Simulation summary

With r2SCAN ΔSCF, we obtain for the nearest metal to an H on metal at interstitial H (charge -1) in amorphous mixed oxide of indium, gallium and zinc in the atomic proportions 5:1:3 (remark: not checked against measurements; a learned potential made the glass; some sites include a lasting rearrangement of the glass; most sites probably have a lower form) an In 3d XPS BE shift variability between sites where the probed atom is In (1 SD, n = 9) of 0.18 eV and a Zn 2p XPS BE shift variability between sites where the probed atom is Zn (1 SD, n = 7) of 0.15 eV.
With HSE06 ΔSCF on r2SCAN geometries, we obtain for the nearest metal to an H on metal at an O vacancy holding one H (charge +1) in amorphous mixed oxide of indium, gallium and zinc in the atomic proportions 3:1:1 (remark: not checked against measurements; a learned potential made the glass; some sites include a lasting rearrangement of the glass) an In 3d XPS BE shift variability between sites where the probed atom is In (1 SD, n = 5) of 0.19 eV.
Calculations on a metal with a share of the trapped electrons at interstitial H (charge -1; with two electrons trapped on metals) in In-Zn-O in the amorphous phase (In:Zn at. ratio 1:1) with HSE06 ΔSCF on r2SCAN geometries (remark: not checked against measurements; a learned potential made the glass; most sites may ionize in a larger cell; some sites aren't minima in HSE06; most sites include a lasting rearrangement of the glass; most sites are probably less stable than at charge +1) yield an In 3d XPS BE shift variability between sites where the probed atom is In (1 SD, n = 21) of 0.27 eV.
Calculations on the metal atom (of those within 4 Å) whose 1s level changes most at interstitial H (charge +1) in amorphous mixed oxide of indium, gallium and zinc in the atomic proportions 3:2:1 with r2SCAN ΔSCF (remark: not checked against measurements; a learned potential made the glass; some sites include a lasting rearrangement of the glass) yield an In 3d XPS BE shift variability between sites where the probed atom is In (1 SD, n = 4) of 0.27 eV.
Calculations on a metal with a share of the trapped electrons at an O vacancy holding one H (charge -1; with two electrons trapped on metals) in In-Zn-O in the amorphous phase (In:Zn at. ratio 2:1) with r2SCAN ΔSCF (remark: not checked against measurements; a learned potential made the glass; most sites may ionize in a larger cell; some sites aren't minima in HSE06; most sites include a lasting rearrangement of the glass; most sites are probably less stable than at charge +1) yield an In 3d XPS BE shift variability between sites where the probed atom is In (1 SD, n = 4) of 0.10 eV.
With LAK ΔSCF on r2SCAN geometries, we obtain for a metal with a share of the trapped electrons at an O vacancy holding one H (charge -1; with two electrons trapped on metals) in amorphous In-Ga-Zn oxide (In:Ga:Zn = 2:1:2) (remark: not checked against measurements; a learned potential made the glass; some sites may ionize in a larger cell; some sites aren't minima in HSE06; some sites include a lasting rearrangement of the glass; most sites are probably less stable than at charge +1) an In 3d XPS BE shift variability between sites where the probed atom is In (1 SD, n = 10) of 0.23 eV.
Calculations on the nearest metal to an H on metal at an O vacancy holding one H (charge -1; with two electrons trapped on metals) in amorphous mixed oxide of indium, gallium and zinc in the atomic proportions 4:2:3 with HSE06 ΔSCF on r2SCAN geometries (remark: not checked against measurements; a learned potential made the glass; most sites may ionize in a larger cell; some sites include a lasting rearrangement of the glass; most sites are probably less stable than at charge +1) yield an In 3d XPS BE shift variability between sites where the probed atom is In (1 SD, n = 5) of 0.33 eV.
Calculations on a metal with a share of the trapped electrons at interstitial H (charge -1; with two electrons trapped on metals) in low-density a-InGaZnO4 model with ρ = 4.75 g·cm⁻³ with HSE06 ΔSCF on r2SCAN geometries (remark: not checked against measurements; a learned potential made the glass; some sites may ionize in a larger cell; some sites include a lasting rearrangement of the glass; most sites are probably less stable than at charge +1) yield an In 3d XPS BE shift variability between sites where the probed atom is In (1 SD, n = 32) of 0.38 eV.
With LAK ΔSCF on r2SCAN geometries, we obtain for the metal atom (of those within 4 Å) whose 1s level changes most at an O vacancy (charge +2) in amorphous mixed oxide of indium, gallium and zinc in the atomic proportions 1:1:2 (remark: not checked against measurements; a learned potential made the glass; most sites include a lasting rearrangement of the glass) an In 3d XPS BE shift variability between sites where the probed atom is In (1 SD, n = 6) of 0.40 eV.
With r2SCAN ΔSCF, we obtain for the nearest metal to an H on metal at interstitial H (charge -1) in In-Ga-O in the amorphous phase (In:Ga at. ratio 2:1) (remark: not checked against measurements; a learned potential made the glass; some sites include a lasting rearrangement of the glass; most sites probably have a lower form) an In 3d XPS BE shift variability between sites where the probed atom is In (1 SD, n = 6) of 0.40 eV.
Calculations on a metal with a share of the trapped electrons at interstitial H (charge -1; with two electrons trapped on metals) in amorphous mixed oxide of indium, gallium and zinc in the atomic proportions 4:1:1 with r2SCAN ΔSCF (remark: not checked against measurements; a learned potential made the glass; some sites may ionize in a larger cell; some sites aren't minima in HSE06; most sites include a lasting rearrangement of the glass; most sites are probably less stable than at charge +1) yield an In 3d XPS BE shift variability between sites where the probed atom is In (1 SD, n = 23) of 0.21 eV.
With HSE06 ΔSCF on r2SCAN geometries, we obtain for the nearest metal to an H on metal at an O vacancy holding one H (charge +1) in amorphous mixed oxide of indium, gallium and zinc in the atomic proportions 2:1:1 (remark: not checked against measurements; a learned potential made the glass; some sites include a lasting rearrangement of the glass) an In 3d XPS BE shift variability between sites where the probed atom is In (1 SD, n = 7) of 0.19 eV and a Zn 2p XPS BE shift variability between sites where the probed atom is Zn (1 SD, n = 6) of 0.24 eV.
Calculations on a metal with a share of the trapped electrons at interstitial H (charge -1; with two electrons trapped on metals) in amorphous In-Ga-Zn oxide (In:Ga:Zn = 1:3:2) with HSE06 ΔSCF on r2SCAN geometries (remark: not checked against measurements; a learned potential made the glass; some sites may ionize in a larger cell; some sites include a lasting rearrangement of the glass; most sites are probably less stable than at charge +1) yield an In 3d XPS BE shift variability between sites where the probed atom is In (1 SD, n = 14) of 0.27 eV.
With r2SCAN ΔSCF, we obtain for the nearest metal to an H on metal at an O vacancy holding two H (charge +2) in amorphous mixed oxide of indium, gallium and zinc in the atomic proportions 10:1:1 (remark: not checked against measurements; a learned potential made the glass) an In 3d XPS BE shift variability between sites where the probed atom is In (1 SD, n = 4) of 0.21 eV.
With LAK ΔSCF on r2SCAN geometries, we obtain for a metal with a share of the trapped electrons at interstitial H (charge -1; with two electrons trapped on metals) in amorphous mixed oxide of indium, gallium and zinc in the atomic proportions 2:3:1 (remark: not checked against measurements; a learned potential made the glass; most sites may ionize in a larger cell; some sites include a lasting rearrangement of the glass; most sites are probably less stable than at charge +1) an In 3d XPS BE shift variability between sites where the probed atom is In (1 SD, n = 7) of 0.28 eV.
With LAK ΔSCF on r2SCAN geometries, we obtain for the nearest metal to an H on metal at interstitial H (charge -1) in amorphous mixed oxide of indium, gallium and zinc in the atomic proportions 3:1:2 (remark: not checked against measurements; a learned potential made the glass; some sites include a lasting rearrangement of the glass; most sites probably have a lower form) an In 3d XPS BE shift variability between sites where the probed atom is In (1 SD, n = 8) of 0.22 eV.
Calculations on a metal with a share of the trapped electrons at an O vacancy holding one H (charge -1; with two electrons trapped on metals) in amorphous In-Zn oxide (In:Zn = 1:2) with HSE06 ΔSCF on r2SCAN geometries (remark: not checked against measurements; a learned potential made the glass; most sites may ionize in a larger cell; most sites are probably less stable than at charge +1) yield an In 3d XPS BE shift variability between sites where the probed atom is In (1 SD, n = 7) of 0.24 eV.
Calculations on a metal with a share of the trapped electrons at interstitial H (charge -1; with two electrons trapped on metals) in amorphous mixed oxide of indium, gallium and zinc in the atomic proportions 5:1:6 with r2SCAN ΔSCF (remark: not checked against measurements; a learned potential made the glass; most sites may ionize in a larger cell; some sites aren't minima in HSE06; most sites include a lasting rearrangement of the glass; most sites are probably less stable than at charge +1) yield an In 3d XPS BE shift variability between sites where the probed atom is In (1 SD, n = 17) of 0.18 eV and a Zn 2p XPS BE shift variability between sites where the probed atom is Zn (1 SD, n = 7) of 0.31 eV.
With LAK ΔSCF on r2SCAN geometries, we obtain for the nearest metal to an H on metal at interstitial H (charge -1) in amorphous In-Ga-Zn oxide (In:Ga:Zn = 2:2:1) (remark: not checked against measurements; a learned potential made the glass; some sites aren't minima in HSE06; some sites include a lasting rearrangement of the glass; most sites probably have a lower form) an In 3d XPS BE shift variability between sites where the probed atom is In (1 SD, n = 15) of 0.26 eV.
With r2SCAN ΔSCF, we obtain for a metal with a share of the trapped electrons at an O vacancy holding one H (charge -1; with two electrons trapped on metals) in amorphous-phase In2O3 (remark: not checked against measurements; a learned potential made the glass; most sites may ionize in a larger cell; some sites include a lasting rearrangement of the glass; most sites are probably less stable than at charge +1) an In 3d XPS BE shift variability between sites where the probed atom is In (1 SD, n = 5) of 0.22 eV.
With LAK ΔSCF on r2SCAN geometries, we obtain for a metal with a share of the trapped electrons at interstitial H (charge -1; with two electrons trapped on metals) in In-Ga-O in the amorphous phase (In:Ga at. ratio 1:1) (remark: not checked against measurements; a learned potential made the glass; some sites may ionize in a larger cell; some sites aren't minima in HSE06; most sites include a lasting rearrangement of the glass; most sites are probably less stable than at charge +1) an In 3d XPS BE shift variability between sites where the probed atom is In (1 SD, n = 23) of 0.22 eV.
With HSE06 ΔSCF on r2SCAN geometries, we obtain for a metal with a share of the trapped electrons at interstitial H (charge -1; with two electrons trapped on metals) in amorphous In-Ga-Zn oxide (In:Ga:Zn = 1:1:4) (remark: not checked against measurements; a learned potential made the glass; some sites may ionize in a larger cell; some sites aren't minima in HSE06; some sites include a lasting rearrangement of the glass; most sites are probably less stable than at charge +1) an In 3d XPS BE shift variability between sites where the probed atom is In (1 SD, n = 16) of 0.24 eV.